DFT results

Formula & System & Functional & Remark & Stable defect charge at E$_F$ − E$_V$ = 0, with E$_V$ that of Al$_{0.25}$Ga$_{0.75}$N [e] & q (E$_F$ at Al$_{0.25}$Ga$_{0.75}$N CBM) [e] \\
\hline
near-interface Ga dangling bond (3 × N back bonds) with NH$_2$ added, Si$_3$N$_4$ on polar Al$_{0.25}$Ga$_{0.75}$N faces & 0.6 Å into the Al0.25Ga0.75N from interface 1, the metal face, (0001), of Al0.25Ga0.75N against Si3N4 & HSE & one site in one model; shallow levels aren't counted; a lower structure may be missing; the passivant also bonds to other atoms; the carrier is trapped on other atoms nearby; its depth differs with its charge & 2 & 0.00 \\
V_N + F near the Al$_2$O$_3$/Al$_{0.25}$Ga$_{0.75}$N(0001) interface & 1.5 Å into the Al0.25Ga0.75N from interface 1, the Ga face, (0001), of Al0.25Ga0.75N against Al2O3 & HISS & one site in one model; shallow levels aren't counted & 2 & 0.00 \\
Ga-on-Si substitution near the SiO$_2$/polar Al$_{0.25}$Ga$_{0.75}$N interfaces & 1.2 Å into the amorphous SiO2 from interface 2, the N face, (000-1), of Al0.25Ga0.75N against SiO2, at a site bonded to 1 N + 3 O & HSE & one site in one model; shallow levels aren't counted; includes a wider rearrangement of the stack & 1 & -1 \\